Computed values

hybrid DFT (HSE06) run on CuHg2InSe4 [Cm], (010) surface, 4.2 Å film finished: calculated E_g = 2.18 eV
HSE06+D3 run on CuC4N2H4Cl2 [C2/m], sheet, 1 layer finished: calculated E_g = 3.02 eV